{"formula": "N on O's site with added H near the interface of amorphous Al2O3 on amorphous In3GaZn2O8", "case": "6.9 Å into the amorphous In3GaZn2O8 from interface 1", "xc": "HSE06", "remark": "one site in one model; includes a wider rearrangement of the stack; an unsure charge correction; its depth differs with its charge; not checked against measurements", "hydrogen binding energy (positive when bound, relative to the free atom) for a charge-conserving reaction at q = +5 [eV]": 3.95, "dissociation energy for release of a free H atom, EF = E_VBM of a-In3GaZn2O8 [eV]": 5.55, "energy required to remove the H atom to a free atom, with the Fermi level at midgap of amorphous In3GaZn2O8 [eV]": 4.42}
{"formula": "N on C's site with added H near the interface of nitrided SiO2 on the polar faces of 4H-SiC", "case": "6.4 Å into the 4H-SiC from interface 1 (4H-SiC Si face (0001), SiO2 nitrided)", "xc": "HISS", "remark": "one site in one model; its depth differs with its charge; not checked against measurements", "H binding energy EB w.r.t. the free atom in the p-type limit (EF at the VBM of 4H-SiC, positive means bound) [eV]": 1.43}
{"formula": "an O vacancy with added H near the interface of amorphous HfO2 on amorphous SiO2", "case": "5.5 Å into the amorphous HfO2 from interface 1", "xc": "r2SCAN", "remark": "one site in one model; a lower structure may be missing; the passivant doesn't stay bonded at the defect; not checked against measurements", "hydrogen binding energy (positive when bound, relative to the free atom) for a charge-conserving reaction at q = +2 [eV]": 1.86, "dissociation energy for release of a free H atom, EF = E_VBM of a-HfO2 [eV]": 5.05}